Simulation summary

L10 PtPd; r2SCAN+rVV10 (remark: the magnetic order is undecided); largest atomic moment: 0.22 μB; magnetisation: 0.17 T; size of the spin polarisation at Fermi level: 14 %; lead of parallel spins over the best other order: 1 meV per magnetic atom
VNiO4 [C2/m, no. 12]; r2SCAN+U (remark: the magnetic order is undecided); largest atomic moment: 1.06 μB; magnetisation: 0.17 T; size of the spin polarisation at Fermi level: 100 %; lead of parallel spins over the best other order: 2 meV per magnetic atom
Ni3Li2F8 [P4332, no. 212]; r2SCAN+U (remark: the magnetic order is undecided); largest atomic moment: 1.74 μB; magnetisation: 0.48 T; lead of parallel spins over the best other order: 0.0 meV per magnetic atom
Al3NiZr2 [R-3m, no. 166]; r2SCAN; largest atomic moment: 0.44 μB; magnetisation: 0.00 T; size of the spin polarisation at Fermi level: 0.00 %; lead of parallel spins over the best other order: -21 meV per magnetic atom